Calculated properties

Compound & Case & Functional & Remark & Distance from O to the nearest surface Cu atom [Å] & Maximum O–Cu bond distance to the substrate [Å] & Vertical position with respect to the top non-H surface atom prior to adsorption [Å] \\
\hline
bare Cu(111) & O atom (bonded to 3 Cu of the surface) of the adsorbed product of the step MoO2Cl2 → MoOCl2* + O*, coverage 1.14 per nm² & r²SCAN+rVV10 & not fully relaxed in its magnetic state; the product may have lower forms & 1.86 & 1.87 & 1.1 \\